Calculated properties

ordered Si$_{0.5}$Ge$_{1.5}$N$_{2}$O (P1, #1) / PBE+D3(BJ) (remark: doubtful: it includes the strain energy of another functional's geometry) / formation energy referenced to the Cmc21 phases of Si$_{2}$N$_{2}$O and Ge$_{2}$N$_{2}$O 2.136 meV atom⁻¹
SiGeN$_{2}$O (P2$_{1}$, #4) / DFT (LDA) (remark: doubtful: it includes the strain energy of another functional's geometry) / formation energy referenced to the Cmc21 phases of Si$_{2}$N$_{2}$O and Ge$_{2}$N$_{2}$O 3.659 meV atom⁻¹
Si3GeN4O2 (P1) / SevenNet-l3i5 (machine-learned potential) / formation energy referenced to the Cmc21 phases of Si$_{2}$N$_{2}$O and Ge$_{2}$N$_{2}$O 7.206 meV atom⁻¹